Relaxed structures from a DFT study of Ca on Hf's site next to interstitial Cu in HfO2 (P21/c)

They can include metastable forms, forms that only their symmetry keeps from distorting, and reference structures, such as a clean host or a free molecule. Many lattices were held, and may come from another functional. Learned potentials proposed many of the starting structures, and made any amorphous part.

A supercell with the defect (1 Ca, 1 Cu, 47 Hf and 96 O atoms, net moment 1 μB), relaxed in HSE06:
145
Lattice="-4.2489 10.3633 -5.2169 4.2489 10.3633 5.2169 11.0918 -5.1816 -5.2374" pbc="T T T"
Hf 7.69 5.404 -8.922
O 6.174 6.535 -7.951
Cu 8.917 2.587 -7.801
O 6.611 3.906 -7.801
O 6.664 9.034 -7.731
O 8.528 0.871 -7.091
O 3.374 6.031 -7.042
O 8.497 6.035 -7.043
O 8.498 11.237 -7.045
Hf 5.087 10.153 -6.751
Hf 5.082 4.949 -6.746
Hf 2.251 7.552 -6.356
Hf 7.308 7.557 -6.32
Ca 7.048 2.381 -6.129
O 9.131 3.42 -6.104
O 9.025 -1.718 -6.037
O 3.904 3.422 -6.036
O -1.157 8.637 -6.027
O 3.947 8.611 -6.044
O 9.028 8.643 -6.033
O 10.863 1.242 -5.361
O 0.656 6.458 -5.369
O 5.739 6.479 -5.355
O 10.853 -3.938 -5.337
O 10.859 6.445 -5.335
O 0.622 11.622 -5.298
O 5.735 11.628 -5.344
O 10.916 11.61 -5.35
O 5.533 1.121 -5.17
O 1.192 9.148 -5.16
O 6.225 9.12 -5.118
O 6.054 4.027 -5.018
O 2.924 6.918 -4.421
O 8.041 6.896 -4.435
O -2.166 12.057 -4.408
O 2.93 12.133 -4.387
O 8.043 12.069 -4.435
O 8.059 1.682 -4.254
Hf -0.247 7.996 -4.262
Hf 9.732 2.767 -4.159
Hf 9.759 -2.364 -4.141
Hf 4.61 2.791 -4.097
Hf 4.665 7.986 -4.146
Hf 9.743 7.98 -4.14
Hf -0.46 13.165 -4.127
Hf 4.671 13.173 -4.147
Hf 9.766 13.154 -4.127
Hf 6.851 0.206 -3.672
Hf 11.992 0.212 -3.709
Hf 1.781 5.389 -3.687
Hf 6.851 5.406 -3.693
Hf 11.992 5.388 -3.703
Hf 11.933 10.522 -3.7
Hf 1.798 10.61 -3.691
Hf 6.877 10.573 -3.699
Hf 6.877 15.745 -3.721
O 8.594 4.327 -3.469
O 8.583 -0.895 -3.402
O 3.46 4.317 -3.386
O -1.637 9.417 -3.402
O 3.5 9.514 -3.436
O 8.566 9.458 -3.409
O 8.554 14.638 -3.417
O 3.489 14.693 -3.421
O 0.211 6.537 -2.75
O 10.337 11.606 -2.797
O 10.437 1.325 -2.735
O 5.295 1.351 -2.653
O 5.294 6.515 -2.721
O 10.422 6.511 -2.735
O 0.199 11.7 -2.706
O 5.302 11.695 -2.734
O 5.321 16.87 -2.744
O 5.778 -1.352 -2.518
O 0.68 3.84 -2.498
O 5.773 3.848 -2.457
O 10.896 3.835 -2.525
O 0.704 9.043 -2.547
O 5.785 9.016 -2.501
O 10.911 9.018 -2.515
O 0.679 14.212 -2.484
O 5.784 14.2 -2.512
O 2.497 0.854 -1.797
O 2.493 6.046 -1.797
O 7.61 6.041 -1.803
O 12.731 6.036 -1.817
O 2.501 11.225 -1.799
O 7.585 11.206 -1.796
O 2.503 16.413 -1.765
O 7.574 0.808 -1.733
Hf 4.237 -0.186 -1.551
Hf 9.333 4.959 -1.558
Hf -0.877 4.932 -1.533
Hf 4.221 4.965 -1.507
Hf 4.231 10.144 -1.532
Hf -0.832 10.198 -1.501
Hf 9.326 10.151 -1.515
Hf -0.888 15.328 -1.523
Hf 4.229 15.323 -1.546
Hf 1.332 2.361 -1.072
Hf 6.443 2.378 -1.071
Hf 11.56 2.372 -1.1
Hf 11.549 7.547 -1.092
Hf 1.334 7.565 -1.081
Hf 6.445 7.553 -1.083
Hf 1.343 12.746 -1.071
Hf 6.437 12.732 -1.091
Hf 1.333 17.945 -1.085
O 8.174 3.448 -0.828
O 13.287 3.447 -0.813
O 3.046 3.451 -0.793
O 3.058 8.634 -0.815
O 8.163 8.621 -0.808
O 3.058 13.815 -0.815
O 4.877 6.437 -0.106
O 9.986 6.422 -0.134
O 4.857 11.611 -0.121
O 0.248 3.909 0.118
O 5.349 3.931 0.134
O 10.475 3.922 0.085
O 0.279 9.124 0.099
O 5.356 9.106 0.11
O 10.5 9.064 0.093
O 0.232 14.27 0.117
O 5.346 14.309 0.101
O 0.264 19.459 0.102
O 2.073 6.904 0.799
O 7.175 6.911 0.818
O 12.307 6.884 0.784
O 2.075 12.081 0.806
O 7.105 12.132 0.837
O 2.102 17.321 0.892
Hf 3.792 7.983 1.079
Hf 8.907 7.985 1.067
Hf 3.797 13.161 1.078
Hf 6.011 5.399 1.535
Hf 6.003 10.576 1.523
O 2.621 4.312 1.81
O 2.627 9.49 1.809
O 7.735 9.511 1.791
O 2.615 14.658 1.791
O 4.453 6.523 2.502
O 4.441 11.694 2.505
O 4.934 9.021 2.724
Hf 3.354 10.139 3.697
